First-principles data

We ran DFT-r2SCAN on SrPdF4 (Fddd) and found that its Pd–F nearest-neighbor distance is 2.01 Å and its Sr–F nearest-neighbor distance is 2.49 Å. We ran DFT-r2SCAN on Sc2HfC2 (R-3m) and found that its average volume of scandium atoms by Bader partitioning is 17.2 Å^3, its average volume of hafnium atoms by Bader partitioning is 11.4 Å^3 and its average volume of carbon atoms by Bader partitioning is 16.8 Å^3.